First-principles data

compound  symmetry  system  measured  theory  remark  result
α-quartz SiO2  -  (0001) facet, 5.5 Å thick  bulk SiO2 (quartz, P3121): band gap 9.0 eV (approximate)  HSE06@PBE  -  calculated band gap 5.40 eV
Mn2B  I4/mcm  -  a = 5.148, c = 4.208 Å (CuAl2 type, X-ray diffraction), density 7.19 g/cm³ (CuAl2 type, X-ray density, X-ray diffraction)  DFT (PBE)  doubtful  a-axis length 5.056 Å; c-axis length 4.108 Å; mass density 7.632 g/cm³; average nearest-neighbor distance 2.126 Å; min. internuclear distance 2.054 Å